Calculated properties

Calculations on tetragonal Rb2MgSbI [#129] with DFT-HSE06 yield a calculated bandgap of 1.5 eV.
With DFT-PBE, we obtain for monoclinic Ba3I5Cl [#12] a calculated smallest direct band-gap energy Eg,dir of 4.01 eV.
Calculations on RbMnBr2Cl2 [R-3] with DFT-PBE yield a D_calc of 3.01 g cm⁻³, an energy relative to competing phases of 27 meV per atom and an E_coh per atom of 2.92 eV per atom.
With DFT-PBE, we obtain for Ti6RhIn [Pm-3] a cell volume per atom of 17 Å³ per atom.
Calculations on CsMnO2 [I-4] with r2SCAN+U yield a formation energy from the elements of -1.8 eV per atom.
With DFT-r2SCAN, we obtain for cubic Tl3ScF6 [#225] a magnetic moment per atom of 0.0 Bohr magnetons per atom.
With r2SCAN+U, we obtain for trigonal KNi2AsO6 [#149] a formation energy from the elements of -1.4 eV per atom.
With DFT-r2SCAN, we obtain for cubic Mn2SnN4 [#227] a calculated smallest direct band-gap energy Eg,dir of 0.93 eV.
Calculations on Ca2Pt9B5 [Cm] with DFT-r2SCAN yield a calculated bandgap of 0.0 eV.
Calculations on ZrO2 [C2/m] with DFT-PBE yield a magnetic moment per atom of 0.0 Bohr magnetons per atom.
Calculations on tetragonal FeCrI2F2 [#98] with r2SCAN+U yield a largest altermagnetic band splitting of 0.40 eV, a mean altermagnetic band splitting of 0.138 eV and an energy of the lowest non-altermagnetic order relative to the lowest altermagnetic order of 4.7 meV per magnetic atom.
Calculations on trigonal K2LiAlF6 [#164] with r2SCAN0 yield a magnetic moment per atom of 0.0 Bohr magnetons per atom.
Calculations on tetragonal KAgO [#139] with DD-r2SCANH with spin-orbit coupling yield a calculated bandgap of 3.9 eV.
Calculations on CdI2-type VCl2 [#164] with r2SCAN+U+rVV10 yield an energy of the FM state above the lowest magnetic order (collinear or noncollinear) of 33 meV per magnetic atom.
Calculations on rhombohedral NaLaTe2 [#166] with DFT-PBE yield a D_calc of 4.92 g cm⁻³ and an E_coh per atom of 3.95 eV per atom.
With DFT-r2SCAN, we obtain for KLuF4 [I41/amd] a formation energy from the elements of -3.9 eV per atom.
Calculations on cubic Li3PS4 [#215] with DFT-r2SCAN yield an ε∞ (r2SCAN) of 3.85.
With DFT-PBE, we obtain for cubic Rb2CaXeO6 [#225] a cell volume per atom of 16 Å³ per atom.
Calculations on InOBr [Pmmn] with DFT-PBE yield a D_calc of 4.73 g cm⁻³, an energy relative to competing phases of -9 meV per atom and an E_coh per atom of 3.52 eV per atom.
Calculations on monoclinic FeCr3S6 [#11] with DFT-r2SCAN yield a D_calc of 3.63 g cm⁻³, an energy relative to competing phases of 49 meV per atom and an E_coh per atom of 4.16 eV per atom.
Calculations on trigonal Li5Zn2P3 [#156] with LAK yield a magnetic moment per atom of 0.0 Bohr magnetons per atom.
Calculations on SrTaO2N [Cc] with DFT-HSE06 yield a formation energy from the elements of -2.5 eV per atom.
With DFT-r2SCAN, we obtain for NaEuTi2O6 [R3] a D_calc of 5.02 g cm⁻³ and an E_coh per atom of 6.08 eV per atom.
With rev-vdW-DF2, we obtain for monoclinic KMoCl4 [#5] a formation energy from the elements of -1.4 eV per atom.